Simulation summary

LDA gives neutral Cu in an interstitial position (Cu_i) in Rb2As3 (No. 69) (30-atom cell) a calculated energy gap between occupied and unoccupied states of 0.000 eV.